compound & case & theory & remark & QTAIM charge of the attacked B center [e] & Bader charge on the leaving N atom [e] & q_Bader(N of the molecule) [e] & Bader charge of the transferred hydrogen [e] \\
\hline
amorphous SiBCN (hydrogen content 8 at.%, cell composition Si28B24N54C8H10) & reaction B-N + NH3 → B-NH2 + H-N of one molecule with one B-N bond, at one 1.44 Å bond picked as typical, with the attacked B bonded to 2 N and 1 C, and the leaving N to 2 B and 1 Si at angles of 98° and 129° to the bond, at the transition state & r²SCAN+rVV10 & the glass is a bond-switching model; the attacked bond doesn't fully break & 2.14 & -2.13 & -1.47 & 0.49 \\